DFT results

[PBEsol] VS2 (vanadium disulfide), point defect Hf_V in a sheet, 1 in 12: near-Fermi-level density of states (DOS, window half-width ≈ 0.4 eV) = 0.549 states/eV per atom, spin polarization around the Fermi energy = 0.30 %, maximum spin magnetic moment on a single atom = 0.439 μ_B
[r²SCAN] TaTiGe2Si2 in C2, point defect Hf_Ta, 1 in 6: near-Fermi-level density of states (DOS, window half-width ≈ 0.4 eV) = 0.280 states/eV per atom
[r²SCAN] Si5C in C2/m, point defect As_Si (site 1 of 5), 1 in 20: near-Fermi-level density of states (DOS, window half-width ≈ 0.4 eV) = 0.126 states/eV per atom
[PBEsol] NiAl2 in P-3m1: near-Fermi-level density of states (DOS, window half-width ≈ 0.4 eV) = 0.436 states/eV per atom
[rev-vdW-DF2] alpha-yttrium trialuminide, point defect Al_Y⁰, 24-atom cell: near-Fermi-level density of states (DOS, window half-width ≈ 0.4 eV) = 0.348 states/eV per atom
[r²SCAN] Sn3CuO4 in P4mm, point defect Al_Sn (site 3 of 3), 16.7% Al: near-Fermi-level density of states (DOS, window half-width ≈ 0.4 eV) = 0.092 states/eV per atom
[PBE] IrAsI, 2D form (remark: doubtful): near-Fermi-level density of states (DOS, window half-width ≈ 0.4 eV) = 0.667 states/eV per atom
[PBE] NiB in Cmcm, neutral Ni vacancy, 24-atom cell: near-Fermi-level density of states (DOS, window half-width ≈ 0.4 eV) = 0.343 states/eV per atom
[GFN1-xTB (tight binding)] Nb5Se2S2 in C2/m: near-Fermi-level density of states (DOS, window half-width ≈ 0.4 eV) = 1.373 states/eV per atom
[SCAN] NiAl in Cmmm, under +1.6% of biaxial strain in the (110) plane: near-Fermi-level density of states (DOS, window half-width ≈ 0.4 eV) = 0.419 states/eV per atom
[PBEsol] Fe6PtNi in P-6m2 (remark: doubtful: it relaxed to a cell whose proportions differ from the given one's by over 8%): near-Fermi-level density of states (DOS, window half-width ≈ 0.4 eV) = 1.574 states/eV per atom, spin polarization around the Fermi energy = 38.63 %, maximum spin magnetic moment on a single atom = 1.227 μ_B
[r²SCAN+D3(BJ)-ATM] ZrSi2 in Cmcm, neutral Zr vacancy, 30-atom cell: near-Fermi-level density of states (DOS, window half-width ≈ 0.4 eV) = 0.228 states/eV per atom
[GFN1-xTB (tight binding)] CSi7 in R3m, point defect Al_C, 1 in 4: near-Fermi-level density of states (DOS, window half-width ≈ 0.4 eV) = 0.282 states/eV per atom
[PBE] B20 MnSi in P213: near-Fermi-level density of states (DOS, window half-width ≈ 0.4 eV) = 0.740 states/eV per atom, spin polarization around the Fermi energy = -26.53 %, maximum spin magnetic moment on a single atom = 0.996 μ_B; vs experimental value: ordered moment = 0.4 μB (B20, for Mn, approximate, low-temperature helical phase)
[r²SCAN+rVV10] Ga2AsI in Cm: near-Fermi-level density of states (DOS, window half-width ≈ 0.4 eV) = 0.158 states/eV per atom
[PBE] InMg4Sb in R-3m, point defect Mg_In⁰, 24-atom cell: near-Fermi-level density of states (DOS, window half-width ≈ 0.4 eV) = 0.251 states/eV per atom